DFT results

Crystal  Symmetry  Case  Functional  Remark  Result
orthorhombic TlIn3SbBi3  Amm2  +3% biaxial strain in the (001) plane  PBEsol  -  density of states within about 0.2 eV of the Fermi level 0.437 states/eV per atom
hcp Ir  P63/mmc  at 5 GPa  PBEsol  -  density of states within about 0.2 eV of the Fermi level 1.120 states/eV per atom
cubic ordered CdSe0.75S0.25  Pm-3m  -  rSCAN  doubtful  density of states within about 0.2 eV of the Fermi level 0.042 states/eV per atom
hexagonal TaMoN2  P-6m2  -  r2SCAN  -  density of states within about 0.2 eV of the Fermi level 0.392 states/eV per atom
tetragonal ordered Cd1.5Zn1.5P2  P-42m  -  PBE  doubtful  density of states within about 0.2 eV of the Fermi level 0.112 states/eV per atom
rhombohedral ReSTe  R3m  at 6 GPa  PBE+D3(BJ)  -  density of states within about 0.2 eV of the Fermi level 0.664 states/eV per atom; mean Fermi velocity 3.697 10⁵ m/s
hexagonal FeNbSe4  P-6m2  +1.5% uniaxial strain along [11-20]  rev-vdW-DF2  -  density of states within about 0.2 eV of the Fermi level 0.733 states/eV per atom; spin polarisation near the Fermi level -15.92 %; largest spin moment on one atom 1.597 μB; energy relative to the unstrained cell 1.551 meV/atom; uniaxial stress, positive in tension 1.656 GPa
NbVN2  P3m1  -1% biaxial strain in the (0001) plane  PBE  -  density of states within about 0.2 eV of the Fermi level 0.370 states/eV per atom; energy relative to the unstrained cell 4.217 meV/atom; mean in-plane stress, positive in tension -6.753 GPa
hexagonal HfC  P6_3/mmc  -  r2SCAN  -  density of states within about 0.2 eV of the Fermi level 0.074 states/eV per atom
monoclinic Ta2Nb3CN4  Cm  -  r²SCAN+rVV10  -  density of states within about 0.2 eV of the Fermi level 0.306 states/eV per atom
Ni6SbSe2  I4mm  on the lattice of Ni6SbTe2  WC  -  density of states within about 0.2 eV of the Fermi level 0.962 states/eV per atom
trigonal CoZnTe2  P-3m1  +1.5% uniaxial strain along [11-20]  PBEsol  -  density of states within about 0.2 eV of the Fermi level 0.694 states/eV per atom; mean Fermi velocity 4.389 10⁵ m/s; energy relative to the unstrained cell 0.827 meV/atom; uniaxial stress, positive in tension 1.130 GPa